Computed values

According to harmonic transition-state theory on optB88-vdW//rev-vdW-DF2, the reaction Si2H6* → 2 SiH3* on Rh(211) precovered with 1.7 hfac per nm² (1.78 nm² cell, hfac: hexafluoroacetylacetonate) (remark: the same calculation in rev-vdW-DF2 missed its lab check on clean surfaces' barriers; an adsorbed state may be short-lived; the layer has a lower arrangement that the search missed; the layer rearranges into a higher form than its reference, and a lower one may exist; the search may have missed a lower arrangement of the layer; the path may rise further; only an estimate, as no saddle converged) has a base-10 logarithm of the per-site reverse rate constant in s⁻¹ at 300 °C and unit coverages of -26.4.
At the harmonic transition-state theory on RPBE//rev-vdW-DF2 level, the CH3OH* → CH3* + OH* step on acac-precovered Mo(110) (2.3 acac nm⁻²) (1.75 nm² cell, acac: acetylacetonate) (remark: the layer rearranges into a lower form than its reference; the layer has a lower arrangement that the search missed; the barrier may be too low, as DFT didn't follow the whole path) shows a base-10 logarithm of the per-site reverse rate constant in s⁻¹ at 300 °C and unit coverages of -8.5.